Simulation summary

bare zinc-blende ZnS(110), etch step SOCl2(g) → Cl (on 1 Zn) + SOCl (on 1 S) (SOCl2 breaking its S-Cl bond), 1.22 nm² cell; ωB97M-V//r2SCAN+rVV10 (remark: not checked against measurements; the saddle may be that of another motion); activation barrier relative to the adsorbed state 0.47 eV; ETS − E_separated reactants -0.25 eV; activation barrier in the reverse direction 0.18 eV; overall barrier (largest rise from any state to a later one) 0.47 eV
interstitial nitrogen impurity just beneath the (100) face of molybdenum, 1.3 N atoms/nm², most stable site up to 2.15 Å deep; rev-vdW-DF2 (remark: run without spin, though it may be magnetic); wavenumber ν̃ of the lowest of three localised nitrogen vibrations in a static lattice 402 cm^-1; median of the three nitrogen vibration frequencies in the rigid-lattice approximation 404 cm^-1; frequency ν of the stiffest of the three localized N modes with the host held fixed 737 cm^-1
homogeneous gas reaction MoOCl4 + GeH2 → MoO(GeH2Cl)Cl3 (bond insertion); CCSD(T)//ωB97X-D3(BJ) (remark: the same calculation in ωB97M-V missed its lab check on transition metals' reaction enthalpies); ΔH_rxn at 298 K -224.0 kJ/mol
CH3OH* → CH2OH* + H* on Ru(0001) precovered with 5.9 CO/nm², 1.02 nm² cell; harmonic transition-state theory on r2SCAN+rVV10//rev-vdW-DF2 (remark: the same calculation in rev-vdW-DF2 missed its lab check on clean surfaces' barriers; any barrier to entering the layer is left out); decadic logarithm of the reactive sticking coefficient at 300 °C in the absence of blocking by the layer -0.5
gallium mononitride, complex of a substitutional iron impurity at the gallium site and interstitial nitrogen, charge 0, Cs symmetry, local vibrational mode: the 2nd highest of 4, mainly a stretch of Fe-N; PBEsol at r2SCAN's lattice; harmonic frequency ω 857 cm^-1
a single Os adatom on Zn(0001); RPBE (remark: the same calculation in r2SCAN+rVV10 missed its lab check on metal adatoms; the adatom is partly embedded, or the surface buckles under it); energy change on adsorbing an isolated atom on the surface (negative if bound) -4.351 eV
SiO2(101) (α-cristobalite, 4.9 single silanols/nm²), reaction O-SiMe2(OMe)* + H2O → O-SiMe2(OH)* + MeOH (co-reactant's ligand exchange; following O-H* + SiMe2(OMe)2 → O-SiMe2(OMe)* + MeOH; the grafted Si is bonded to one O of the surface), 1.63 nm² cell; r2SCAN+rVV10 (remark: not checked against measurements); pre-reaction adsorption energy (negative = energetically favorable) -0.80 eV; ΔE from infinitely separated reactants to infinitely separated products -0.02 eV; E(adsorbed products before desorption) − E(separated reactants) -0.88 eV; ΔE for desorption of the volatile product 0.85 eV
hydrogen-free a-SiOC containing 9 at.% carbon (Si42C10O64 cell), reaction Si-O + HBr → Si-Br + H-O of one molecule with one Si-O bond, at one 1.67 Å bond picked as typical, with the attacked Si bonded to 3 O and 1 C, and the leaving O to 2 Si at an angle of 131° to the bond; r2SCAN+rVV10 (remark: the glass is a bond-switching model); calculated Eg(Γ) before the molecule arrives 5.06 eV; calculated band gap Eg of the simulation cell (Γ point, pre-reactive complex) 4.75 eV; calculated supercell bandgap at the Γ point in the transition state 3.86 eV; calculated Γ-point electronic gap of the cell in the reaction's final state 5.04 eV
an N vacancy near the interface of Si2N2O on Si(001), 0.4 Å into the amorphous Si2N2O from interface 1, at a site bonded to 3 Si; HSE06 (remark: one site in one model; shallow levels aren't counted); q for all EF within the Si band gap 1 e
am-InGaZnO4, O atom (bonded to 2 In, 1 Ga and 1 Zn; 3.80 Å from the defect) at an O vacancy with one H 2.7 Å away (charge -1; as H on metal; the missing O was bonded to 1 In and 3 Zn; the metals nearest to the vacant site are In at 1.4 Å, Zn at 2.2 Å, Zn at 2.4 Å, Zn at 3.0 Å and In at 3.2 Å); r2SCAN (remark: such values missed their lab check; a learned potential made the glass; metals trap two of the electrons, and in HSE06 such forms are almost never as stable as charge +1; includes a lasting rearrangement of the glass); electric quadrupole coupling constant C_Q of the O-17 nucleus 2.33 MHz; EFG tensor asymmetry 0.47
Br-adsorbed Rh(100) (θ = 7.0 Br/nm², initially adsorbate-free surface), reaction 1/2 Br2(g) → Br(surface), 1.15 nm² cell; RPBE//r2SCAN+rVV10 (remark: r2SCAN+rVV10 missed its lab check; its electronic state is in doubt; r2SCAN+rVV10's magnetism here may be an artefact); average reaction energy from zero to this coverage -1.45 eV; mean differential reaction energy over the coverage step from 3.5 per nm² to this coverage -1.08 eV
amorphous HfO2 with 6.7 OH per nm², surface Hf atom (bonded to 6 O, and to Cl of the adsorbate; 3.0 Å below the adsorbate-free surface's top heavy atom) beside intact adsorbed AlMeCl2, coverage 0.84 per nm²; r2SCAN ΔSCF on r2SCAN+rVV10 geometries (remark: its lab check passed, but had no case like this; one small patch, and a learned potential made the glass; partly dissociated, with a bond stretched by over 18%; less sure for a transition metal in a compound); Hf 4f7/2 relative binding energy (substrate line set to zero) 0.50 eV; Hf 4f7/2 BE shift from the substrate line (initial-state part only) 0.44 eV; screening component of the substrate-referenced hafnium 4f7/2 binding-energy shift 0.06 eV
diffusion of the pair of substitutional Al and a vacancy on Ni sites along the (011) twin boundary in MnP-type NiSi; r2SCAN (remark: not checked against measurements); E_seg relative to the same defect in bulk NiSi (negative = bound) -0.75 eV
H-adsorbed Ag(111) (θ = 13.9 H/nm², initially adsorbate-free surface), removal of one surface atom as AgH(g), 0.86 nm² cell; rev-vdW-DF2//r2SCAN+rVV10 (remark: not checked against measurements; an upper bound); energy cost of removal at the easiest site found, with any ligands abstracted from the surface 2.74 eV
SiHI2 adsorbate on the Si termination of TaSi2(10-12) with an existing CH3 adlayer (7.9 CH3 nm⁻²), 1.53 nm² cell; rev-vdW-DF2 (remark: this method missed its lab check on clean surfaces; the surface itself rearranges; an adsorbed state may be short-lived; the layer has a lower arrangement that the search missed); change in adsorbate binding energy from the clean surface (positive = weakened, negative = strengthened) 0.52 eV
isolated Al adatom at an Ag-alloyed B-type step edge on Al(111) (Ag in alternate edge sites); transition-state theory on PBEsol with r2SCAN+rVV10's prefactor (remark: the same calculation in r2SCAN+rVV10 missed its lab check on barriers; the adatom is metastable, as it's lower once it enters or rearranges the surface; the added element's arrangement is assumed; only a scale, as the barrier is under 3 kT); per-path rate constant for adatom hopping on the terrace at 250 °C 1.1e+11 s⁻¹; per-path rate constant for adatom hopping on the terrace at 400 °C 2.2e+11 s⁻¹
bixbyite In2O3 (Ia-3), Sn on In's site next to interstitial O, charge 0, spin 1/2, on the In site with 6 O at a mean 2.19 Å, about C1 symmetry, nucleus: O with 1 Sn at 2.08 Å, 2 In at 2.09 to 2.16 Å and 1 O at 2.14 Å, 2.14 Å from the atom with the most spin; HSE06 (remark: this charge is never the stable one); integrated p spin density inside the atomic PAW sphere 0.312 electrons
gaseous NiH(dmap), dmap: 1-dimethylamino-2-propoxide; r2SCAN-D4//ωB97X-D3(BJ) (remark: the singlet is spin-contaminated, so the true gap may be twice this); singlet–triplet splitting E(S) − E(T) 31.1 kJ/mol
monoclinic ZrO2 (P21/c), Mg on Zr's site next to Ta on Zr's site, charge 0, spin 1/2, about C1 symmetry, nucleus: Ta with 7 O at 1.87 to 2.29 Å, part of the defect, 4.26 Å from the atom with the most spin; r2SCAN on HSE06 geometries (remark: this charge is never the stable one); Voronoi atomic spin population ρ 0.000 electrons
magnesium monoxide, complex of a substitutional boron impurity at the magnesium site and a substitutional fluorine impurity at the oxygen site, charge +2, atom: B with 3 O at 1.40 to 1.41 Å and 3 Mg at 2.44 Å, part of the defect; HSE06 ΔSCF on r2SCAN geometries (remark: such values missed their lab check, which had only other elements); B 1s core-level shift with respect to B_Mg in the +1 charge state 0.29 eV
aluminium nitride, complex of a substitutional oxygen impurity at the nitrogen site and a substitutional oxygen impurity at the nitrogen site, charge -1, spin 1/2, about C1 symmetry, nucleus: Al with 4 N at 1.87 to 1.90 Å, 3.2 Å from the atom with the most spin; HSE06 (remark: this charge is never the stable one; the isotropic part lacks core polarization); isotropic hyperfine parameter a for ²⁷Al 28.3 MHz; axial part b of the aluminum-27 hyperfine interaction (A∥ = A_iso + 2b) 1.48 MHz
HfS2 (P-3m1) with V on 4.17% of the Hf sites (6.2×10²⁰ cm⁻³), bulk layered crystal, periodic array of neutral dopants, at the undoped r2SCAN+rVV10 lattice, no spin-orbit coupling; r2SCAN on r2SCAN+rVV10 geometries (remark: not checked against measurements); shift of the lowest majority-spin component of the split CBM relative to the undoped CBM 0.054 eV; spectral weight of the lowest majority-spin level of the split conduction band minimum 72 %; doping-induced conduction band edge shift ΔEc for the second split level from the bottom (majority spin) 0.230 eV; spectral weight of the second-lowest level into which the conduction band edge splits, majority spin 9 %
C on N's site with added H near the interface of Al2O3 on GaN(0001), 1.5 Å into the GaN from interface 1, the Ga face, (0001), of GaN against Al2O3; HSE06 (remark: one site in one model; its depth differs with its charge); net spin magnetic moment in charge state +2 0.00 μ_B
rutile SnO2 (P42/mnm), Ga on Sn's site next to Ga on Sn's site, charge -1, spin 1/2, about Cs symmetry, nucleus: Sn with 6 O at 2.04 to 2.18 Å, 2.18 Å from the atom with the most spin; PBEsol on HSE06 geometries; Voronoi atomic spin population ρ -0.006 electrons